Simulation summary

According to rVV10, a neutral In-on-Ga antisite (site 1 of 2) in In2GaSe2S in P3m1 (36-atom cell, from the pure elements) has a formation energy of 0.1 eV.

At the PET-OMat-S (machine-learned potential) level, neutral V_Pt in La2PtSi2 in C2/m, no. 12 (supercell size: 30 atoms, reference: pure elements) shows a formation energy of 2.7 eV.

At the HSE06 level, neutral Al_i in Nb3Mo3Al2C4 in P3m1, no. 156 (supercell size: 48 atoms, reference: pure elements) (remark: doubtful: it includes the strain energy of another functional's geometry) shows a formation energy of 2.5 eV.

According to HSE06, neutral V_N (next to 3 Y and 3 Zr) in Y5Zr3N8 in R-3m, no. 166 (supercell size: 32 atoms, reference: pure elements) (remark: doubtful: it includes the strain energy of another functional's geometry) has a formation energy of 4.0 eV.

At the MACE-MPA-0 (machine-learned potential) level, neutral V_Li in RbLiCdS2 in I-4m2, no. 119 (supercell size: 25 atoms, reference: pure elements) shows a formation energy of 2.0 eV.

At the r²SCAN level, a neutral P vacancy (next to 1 Al and 3 In) in In2Al2N3P in Pm (32-atom cell, from the pure elements) shows a formation energy of 0.2 eV.

At the SCAN+rVV10 level, neutral V_Se (site 3 of 7) in TiPt3SSe7 in Cm, no. 8 (supercell size: 24 atoms, reference: pure elements) (remark: doubtful: it includes the strain energy of another functional's geometry) shows a formation energy of 2.1 eV.

According to PET-OMAD-S (machine-learned potential), a neutral Ta vacancy in TaNbIn in I4mm (27-atom cell, from the pure elements) has a formation energy of 1.6 eV.

At the MACE-MPA-0 (machine-learned potential) level, neutral V_S (next to 1 Nb and 2 Sn) in a sheet of NbSn2S6 (supercell size: 27 atoms, reference: pure elements) shows a formation energy of 1.3 eV.

At the PBEsol level, neutral H_i in Cu2Si in P-62m, no. 189 (27-site supercell, μ_Cu at the Cu-rich limit) shows a formation energy of 1.3 eV.

According to vdW-DF2, neutral V_Au (site 2 of 2) in ScAuO3 in Cmmm, no. 65 (supercell size: 30 atoms, reference: pure elements) (remark: doubtful: it includes the strain energy of another functional's geometry) has a formation energy of 3.7 eV.

According to PBEsol+D3, neutral V_Li (12-fold site) in Li10N3Br in P-6m2, no. 187 (supercell size: 28 atoms, reference: pure elements) has a formation energy of 3.0 eV.